Calculated properties

[r2SCAN+rVV10] vacancy-ordered double perovskite K2HfCl6: formation energy = -2.31 eV per atom; vs experimental value: formation enthalpy = -1957 kJ/mol (298 K)
[r2SCAN] L21 Ni2ZnGe: formation energy = -0.21 eV per atom